Computed values

* reaction HfCpCl2* → HfCpCl* + Cl* on Si-terminated HfSi(210) (axes b < c < a): r²SCAN+rVV10//rev-vdW-DF2 (remark: the same calculation in rev-vdW-DF2 missed its lab check) activation energy from the adsorbed reactant 0.71 eV
* wurtzite AlN [P63mc], interstitial C, charge +1, Cs symmetry: HSE06 at r²SCAN's lattice bond length r(C–N) in the defect centre 1.232 Å
* gaseous Nb(NH2)3F2: ωB97X-D3(BJ) dipole moment μ 0.67 D
* non-crystalline In–Ga–Zn oxide with [In]:[Ga]:[Zn] = 3:1:1, Ga atom (bonded to 4 O at 1.79 to 1.87 Å), sample 8, generated by quenching, no defect introduced: LAK on r²SCAN geometries (remark: such values missed their lab check; a learned potential made the glass) C_Q (e²qQ/h) of ⁷¹Ga 12.7 MHz
* product complex in the In(SiCl3)Cl2 + SiCl4 silylation channel of the gas-phase InCl3 + Si2Cl6 reaction, singlet state: ωB97X-D3(BJ) Si-Cl internuclear distance for the bond formed in going from reactants to products 2.06 Å, MBO(Si–Cl) for the bond formed during the reaction 1.08
* (101) facet of SiO2 in the α-cristobalite phase capped with 4.9 OCH3 per nm², Cl atom (in BCl2; bonded to B; one of 2 alike) of reacted BCl3 (split into BCl2 (on O) and CH3Cl (with CH3 from the slab, with no bond to the surface)), at a coverage of 0.61/nm²: r²SCAN ΔSCF on r²SCAN+rVV10 geometries (remark: its lab check passed, but had no case like this; other products may be lower) Cl 2p3/2 BE (vs. E_vac of the adsorbate-free surface, one-point calibration to experiment) 204.79 eV
* bond-breaking attack by aqueous HF2⁻, with NH4⁺ present, on the Si–O bond of the low-k SiOCH model cluster Si(OSiH3)(CH3)2–OSiH3, microsolvated by 3 additional H2O, c(preassociated etchant) = 1 mol/L, associative path: ωB97M-V/C-PCM//B3LYP-D4 (remark: this method missed its lab check; the change with temperature is unreliable) lg(k/s⁻¹) per bond from Eyring theory at 80 °C and c(preassociated etchant) = 1 mol/L -1.6
* adsorbate-free Ge(100) with tilted dimers in a p(2×2) arrangement, band of the antisymmetric C-H stretch of CH3 bonded to N (the lower in wavenumber of 2 such; 2 modes per cell) at the reacting site after the step Hf(NMe2)4 → Hf(NMe2)3* + NMe2*, A_cell = 1.3 nm²: rev-vdW-DF2 (remark: the product may have lower forms) intensity-weighted centroid of the harmonic frequencies 2912 cm⁻¹
* Mo [Im-3m, cubic], Ar randomly substituted for Mo, 3.0 defects per 100 lattice sites: DFT-PBEsol atomic RMSD from ideal lattice sites 0.04 Å, maximum principal strain relative to the perfect crystal at equal volume, in any cell, ±2 percentage points 0.1 %
* reaction Rh(EtCp)(chd)* → Rh(chd)* + (EtCp)* on Rh(100), chd: 1,3-cyclohexadiene: harmonic transition-state theory on r²SCAN+rVV10//rev-vdW-DF2 (remark: the same calculation in rev-vdW-DF2 missed its lab check on barriers; the path may rise further; only an estimate, as no saddle converged) 200 °C forward rate constant, log10(k/s⁻¹) 10.6, 300 °C forward rate constant, log10(k/s⁻¹) 10.9, 400 °C forward rate constant, log10(k/s⁻¹) 11.1, log10(k_rev/s⁻¹) at 300 °C, per site at unit coverages -16.0, log10 of the reaction probability per incident gas molecule at 300 °C 0.0
* a-InGaZnO4 with 6.9 surface OH sites per nm², band of the bend of OH bonded to Al and In (the lower in wavenumber of 2 such; 2 modes per cell) at the reacting site after the step O-H* + AlMe3 → O-AlMe2* + CH4, A_cell = 1.2 nm²: DFT-PBEsol (remark: not checked against measurements; one small patch, and a learned potential made the glass; the product may have lower forms; less sure, as it couples to atoms that were held; rough, from few k-points) in-plane IR intensity per cell (x + y) 56 km/mol
* Nb [Im-3m, cubic], diffusion of interstitial manganese: optB86b-vdW on r²SCAN geometries (remark: the same calculation in r2SCAN missed its lab check; a lower path may be missing) height of the highest saddle point above the substitutional configuration of the diffusing atom 2.28 eV
* Rh in place of one Co atom 2.1 Å below the Al/Co-terminated CoAl(110) surface: rev-vdW-DF2 (remark: this method missed its lab check on pure metals) energy to replace one cobalt atom with rhodium, using solid rhodium and ferromagnetic solid cobalt as reservoirs -0.82 eV, solute segregation energy (zero at the corresponding site 4.1 Å deep, negative where this site is more stable) -0.05 eV
* Ti(NMe2)4 adsorbed on bare β-Si3N4(0001), molecular adsorbate, areal density 0.67 nm⁻²: HSE06-D3//r²SCAN+rVV10 (remark: not checked against measurements; the surface is metastable, as it has a lower form; at best metastable, as a reacted form is lower in r2SCAN+rVV10) Ead (negative values indicate attraction to the surface) -6.16 eV
* amorphous oxide of Ga and Zn in the atomic ratio 1:5, Zn atom (bonded to 5 O at 1.97 to 2.33 Å), sample 6, generated by quenching, no defect introduced: LAK on r²SCAN geometries (remark: such values missed their lab check; a learned potential made the glass) ⁶⁷Zn quadrupole coupling constant (C_Q) 25.4 MHz
* GaSb [F-43m, cubic], biaxial tension, εxx = εyy, σzz = 0, z ⊥ (110): DFT-r2SCAN average in-plane true stress at 0.8% biaxial strain 0.92 GPa, average in-plane true stress at 2% biaxial strain 2.20 GPa, average in-plane true stress at 4% biaxial strain 4.13 GPa, average in-plane true stress at 6% biaxial strain 5.69 GPa, average in-plane true stress at 8% biaxial strain 6.94 GPa, average in-plane true stress at 10% biaxial strain 7.88 GPa
* InP (F-43m) at a substitutional N doping level of 6.1×10²⁰ cm⁻³ (P-site dopant fraction x = 3.12%), neutral dopants in a periodic supercell, lattice constants fixed at the undoped r2SCAN+rVV10 values, without SOC: HSE06 on r²SCAN geometries (remark: not checked against measurements) host-core-aligned shift of the valence band maximum (VBM) with doping -0.026 eV, spectral weight retained by the valence band edge 97 %, N character of the VBM 1.4 %, doping-induced conduction band edge shift (aligned at the host cores) -0.380 eV, conduction-band-edge spectral weight after doping 75 %, fraction of the conduction band edge state on nitrogen 4.3 %
* amorphous La2Si2O7, one N2 molecule, at one cell's lowest site, centred 2.59 Å from the nearest atom of the undisturbed glass, closest contact N to O 2.62 Å: r²SCAN on r²SCAN+rVV10 geometries (remark: not checked against measurements; a learned potential made the glass; a lower site may be missing) insertion energy (from the gas phase, negative when bound) 0.43 eV
* CH3Cl/NiAl(100) (Al-terminated): r²SCAN+rVV10//rev-vdW-DF2 (remark: the same calculation in rev-vdW-DF2 missed its lab check) adsorption energy, with more negative values meaning stronger binding -0.55 eV, ΔEf (vs. CH4(g), HCl(g), H2(g)) 0.39 eV
* amorphous oxide of Ga and Zn in the atomic ratio 2:1, O atom (neighbours Ga at 1.90 Å (which has 4 O), Ga at 1.91 Å (5 O), Ga at 1.94 Å (3 O); 3.02 Å from the defect) at an O vacancy holding one H (charge 0; as H on metal; the missing O was bonded to 2 Ga and 2 Zn; nearest metals Zn at 1.9 Å, Ga at 2.0 Å, Zn at 2.4 Å, Ga at 2.4 Å and Zn at 3.4 Å): DFT-r2SCAN (remark: not checked against measurements; a learned potential made the glass; it may ionize in a larger cell; this form is never the stable one in HSE06) isotropic hyperfine interaction constant of the ¹⁷O nucleus -103 MHz, ¹⁷O hyperfine principal value (smallest in magnitude) -95.0 MHz, intermediate-magnitude ¹⁷O A-tensor principal component -95.0 MHz, ¹⁷O HFC tensor principal value of greatest magnitude -119 MHz
* gas-phase insertion TiCpCl3 + SiF2 → Ti(SiClF2)CpCl2: r²SCAN-D4//ωB97X-D3(BJ) (remark: the same calculation in ωB97M-V missed its lab check on transition metals' reaction enthalpies) heat of reaction ΔH at 298 K -115.0 kJ/mol
* the reaction cyclo[C(CC)CCHCHCH]* → cyclo[C(CC)CCCHCH]* + H* on Al/Ru-terminated RuAl(110): r²SCAN+rVV10//rev-vdW-DF2 (remark: not checked against measurements; the slab's lower magnetic state isn't used) reaction energy for separately adsorbed reactants and products -0.08 eV
* second transition state in the aqueous cleavage of the Si-C bond of Si(OH)3-CF3 (a cluster model of a low-k film, as made or after a plasma) by HF2⁻, 3 further explicit waters, etchant at 1 mol/L, associative path; at this point: Si-C breaks and H transfer: ωB97M-V/SMD//B3LYP-D4 Wiberg bond order between the central Si and the leaving C 0.15, IAO partial charge of the central Si 1.94 e, leaving-carbon IAO charge 0.37 e
* Al(111) with no preadsorbed species, band of the antisymmetric deformation of CH3 bonded to Al (mixed with the antisymmetric deformation of CH3 bonded to Si; 2 modes per cell) at the reacting site after the step SiMe3* → SiMe2* + Me* (earlier: SiMe3(NMe2) dissociates at its bond to NMe2), A_cell = 1.1 nm²: r²SCAN+rVV10 (remark: the product may have lower forms) relative contribution of the named vibration to the band 67 %
* interfacial Mg at coincident W(001)/TiN(001), one solute per 0.80 nm² of interface, lattice-matched at 8:9 surface cells with a 45° twist, mismatch strain of -0.2% and -0.2% taken up by TiN: DFT-r2SCAN (remark: not checked against measurements; an idealized interface, with no sites tried inside the TiN) free-surface segregation energy of a solute from a substitutional site in bulk W to the TiN fracture surface (negative if bound) -0.16 eV
* reactant complex of the gas-phase oxidative addition Ru(Me-amd)2(CO) + Si2H6 → Ru(Me-amd)2(SiH3)2(CO), singlet; Me-amd: N,N'-dimethylacetamidinate: ωB97X-D3(BJ) scissile Si–Si bond distance 2.33 Å, Mayer bond order of the silicon–silicon bond that breaks during the reaction 0.94, Ru-Si distance, shorter of the reaction's new bonds 2.43 Å, ruthenium–silicon Mayer bond order for the shorter bond formed during the reaction 0.65, Ru–Si bond length (longer bond formed by the reaction) 3.91 Å, Mayer BO of the longer Ru-Si bond created by the reaction 0.00
* 4H-SiC(0001), with one OH on each top Si atom, band of the symmetric Mo-O stretch of O bonded to Mo (one mode per cell) at the reacting site after the step O-H* + MoO2Cl2 → O-MoO2Cl* + HCl, 1.0 nm² cell: DFT-PBEsol (remark: not checked against measurements; an idealized termination; the product may have lower forms) IR intensity per cell with the field normal to the surface 75 km/mol
* gaseous GaMe2Br, name: bromodimethylgallium: binary-encounter-Bethe (BEB) theory on G0W0 levels//ωB97X-D3(BJ) (remark: not checked against measurements) electron energy at the peak of the ionisation cross section 68 eV
* N on O's site near the interface of amorphous Al2O3 on amorphous InGa3Zn2O8, 1.1 Å into the amorphous InGa3Zn2O8 from interface 1, at a site bonded to 2 Ga + 1 In: DFT-r2SCAN (remark: one site in one model; includes a wider rearrangement of the stack; not converged with the cell's size; the same calculation in HSE06 missed its lab check) effective correlation energy U_eff at charge state +2 0.40 eV, effective correlation energy U_eff at charge state +1 -0.19 eV, effective correlation energy U_eff at charge state 0 -0.58 eV
* MgZn7Se8 [F-43m, cubic], yttrium atom occupying a magnesium lattice site, ordered alloy: DFT-r2SCAN Y–Se nearest-neighbour bond length for charge +1 2.69 Å, displacement of Y from the lattice site in charge state +1 0.04 Å
* zincblende CdTe, antisite cadmium on the tellurium sublattice, charge 0, atom: Te with 4 Cd at 2.81 to 3.56 Å, 2.4 Å from the defect: r²SCAN ΔSCF (remark: such values missed their lab check, which had only other elements) Te 3d core-level binding energy shift from the defect-free crystal -0.20 eV, Te 3d initial-state CLS vs. defect-free bulk -0.15 eV, core-hole screening component of the tellurium 3d XPS chemical shift vs. the defect-free crystal -0.05 eV
* single Nb adatom on the Cu(100) surface, prior to any reaction with the substrate: r²SCAN+rVV10 (remark: this method missed its lab check) single-atom adsorption strength relative to the gas-phase atom (higher = more strongly bound) 3.72 eV